Calculated properties

At the r²SCAN+U level, Ta16MnNi7O48 (No. 12) shows a formation enthalpy of -2.82 eV atom⁻¹. At the r²SCAN level, Ca7ZnSc16Se32 (C2/m) shows a formation enthalpy of -1.99 eV atom⁻¹. Experiment gives CaWO4 (scheelite, I41/a) a formation enthalpy of -1645.2 kJ/mol (298.15 K). At the r²SCAN+U level, calcium tungstate (No. 13) shows a formation enthalpy of -2.79 eV atom⁻¹. According to HSE06, SnZn26O27 (No. 216) has a formation enthalpy of -1.49 eV atom⁻¹. At the HSE06 level, Al3O3N (No. 166) shows a formation enthalpy of -2.63 eV atom⁻¹. At the r²SCAN level, Zn4RbP3 (No. 123) shows a formation enthalpy of -0.41 eV atom⁻¹. According to PBEsol, Sn16Zn15AuSb32 (No. 81) has a formation enthalpy of -0.01 eV atom⁻¹. At the r²SCAN level, LiNd2Ni11Ge8 (Amm2) (no spin) shows a formation enthalpy of -0.44 eV atom⁻¹. At the r²SCAN+rVV10 level, BiAl2As (No. 122) shows a formation enthalpy of -0.26 eV atom⁻¹. At the r²SCAN level, NiPdSi2 (Pmc21) shows a formation enthalpy of -0.48 eV atom⁻¹. According to r²SCAN+rVV10, CuCa3Si2 (No. 62) has a formation enthalpy of -0.45 eV atom⁻¹. According to r²SCAN, Hf2AuAl3 (R-3m) has a formation enthalpy of -0.59 eV atom⁻¹. At the r²SCAN level, hexagonal SnTi3 (without spin polarization) shows a formation enthalpy of -0.32 eV atom⁻¹. According to r²SCAN, Ir5Mg2SiB2 (No. 127) has a formation enthalpy of -0.66 eV atom⁻¹. At the r²SCAN level, RhCoCa3O6 (No. 167) shows a formation enthalpy of -2.27 eV atom⁻¹. According to r²SCAN, ZnFe (No. 129) has a formation enthalpy of 0.03 eV atom⁻¹. At the r²SCAN+rVV10 level, CrTe3 (P21/c) shows a formation enthalpy of -0.28 eV atom⁻¹. According to r²SCAN, Bi3AsTe6 (No. 160) has a formation enthalpy of -0.18 eV atom⁻¹. According to HSE06+D3, stibioclaudetite (SbAsO3) has a formation enthalpy of -1.26 eV atom⁻¹. According to r²SCAN, NaCu4Sb2 (R-3m) has a formation enthalpy of -0.12 eV atom⁻¹. At the r²SCAN+rVV10 level, Sr3B2S6 (C2/c) shows a formation enthalpy of -1.63 eV atom⁻¹. According to r²SCAN+rVV10, Hf5LiTe10 (No. 2) has a formation enthalpy of -1.00 eV atom⁻¹. According to r²SCAN, SnTiS2 (No. 166) has a formation enthalpy of -1.12 eV atom⁻¹. Experiment gives ZnF2 (P42/mnm) a formation enthalpy of -764.4 kJ/mol (298 K, fluorine bomb calorimetry). At the r²SCAN level, rutile ZnF2 (P42/mnm) shows a formation enthalpy of -2.59 eV atom⁻¹. When BiSe (P-3m1) is measured, the formation enthalpy is -44 kJ/mol (298.15 K, solution calorimetry). At the r²SCAN+D4 level, nevskite (bismuth monoselenide) shows a formation enthalpy of -0.36 eV atom⁻¹. According to r²SCAN+rVV10, ZnCsI3 (No. 36) has a formation enthalpy of -1.15 eV atom⁻¹. According to r²SCAN, KPd3O4 (Pm-3n) has a formation enthalpy of -0.78 eV atom⁻¹. At the r²SCAN level, MoTaTi (No. 12) shows a formation enthalpy of -0.13 eV atom⁻¹. At the r²SCAN level, Ta3MnRu4 (Pmmm) shows a formation enthalpy of -0.42 eV atom⁻¹. According to r²SCAN, CoW5B18 (No. 156) has a formation enthalpy of -0.18 eV atom⁻¹. At the r²SCAN level, perovskite gadolinium nickelate (No. 62) shows a formation enthalpy of -2.46 eV atom⁻¹. At the r²SCAN level, AlLa3C3 (No. 62) shows a formation enthalpy of -0.18 eV atom⁻¹.